{"compound": "orthorhombic TiCa2S4", "space_group": "Pbam", "method": "r²SCAN+rVV10", "magnetic moment [μB/atom]": 0.00}
{"compound": "trigonal Al4CaAs4", "space_group": "P-3m1", "method": "DFT (r2SCAN)", "magnetic moment [μB/atom]": 0.00}
{"compound": "Co3P", "space_group": "Pnma", "method": "DFT (r2SCAN)", "magnetic moment [μB/atom]": 0.88}
{"compound": "cubic InNbRu2", "space_group": "Fm-3m", "method": "r²SCAN+rVV10", "magnetic moment [μB/atom]": 0.00}
{"compound": "4H-tin disulfide", "method": "r²SCAN+rVV10", "magnetic moment [μB/atom]": 0.00}
{"compound": "Ti4SiC3", "space_group": "P63/mmc", "method": "DFT (r2SCAN)", "magnetic moment [μB/atom]": 0.00}
{"compound": "tetragonal Ga2MgSiP4", "space_group": "I-42m", "method": "hybrid DFT (HSE06)", "magnetic moment [μB/atom]": 0.00}
{"compound": "cubic Mo2MgO4", "space_group": "Fd-3m", "method": "r²SCANh", "magnetic moment [μB/atom]": 0.00}
{"compound": "hexagonal ZnLa3N2", "space_group": "P6_3/mmc", "method": "DFT (r2SCAN)", "magnetic moment [μB/atom]": 0.00}
{"compound": "tetragonal GaCu5Te4", "space_group": "I-42m", "method": "r²SCAN+rVV10", "magnetic moment [μB/atom]": 0.00}
{"compound": "orthorhombic WSr2O5", "space_group": "Pnma", "method": "r²SCANh", "magnetic moment [μB/atom]": 0.00}
{"compound": "Mg3VS4", "space_group": "Pm-3m", "method": "r²SCAN+rVV10", "magnetic moment [μB/atom]": 0.00}
{"compound": "InBS2", "space_group": "I4/mcm", "method": "HSE06+D3", "magnetic moment [μB/atom]": 0.00}
{"compound": "tetragonal AlNb2SiAs2", "space_group": "P-4m2", "method": "DFT-PBEsol", "magnetic moment [μB/atom]": 0.00}
{"compound": "orthorhombic aluminum arsenate", "space_group": "Cmmm", "method": "DFT (r2SCAN)", "magnetic moment [μB/atom]": 0.00}
{"compound": "cubic Ta4C3N", "space_group": "Pm-3m", "method": "DFT (r2SCAN)", "magnetic moment [μB/atom]": 0.00}
{"compound": "full-Heusler BiTlLi2", "method": "DFT (r2SCAN)", "magnetic moment [μB/atom]": 0.00}
{"compound": "Li4SiSb3", "space_group": "Im-3m", "method": "DFT (r2SCAN)", "magnetic moment [μB/atom]": 0.00}
{"compound": "pyrochlore gadolinium titanate", "method": "DFT (r2SCAN)", "magnetic moment [μB/atom]": 0.00}
{"compound": "trigonal GaSbHBr", "space_group": "P3m1", "method": "r²SCAN+rVV10", "magnetic moment [μB/atom]": 0.00}
{"compound": "cubic Sn12In5Ba2", "space_group": "Fd-3m", "method": "DFT (r2SCAN)", "magnetic moment [μB/atom]": 0.00}
{"compound": "GaCrSe2", "space_group": "R-3m", "method": "DFT (r2SCAN)", "remark": "the magnetic order is undecided", "magnetic moment [μB/atom]": 0.77}
{"compound": "HgFe2O4", "space_group": "Fd-3m", "method": "r²SCAN+U", "magnetic moment [μB/atom]": 0.00}
{"compound": "orthorhombic SnAlF5", "space_group": "P2_12_12_1", "method": "r²SCAN0", "magnetic moment [μB/atom]": 0.00}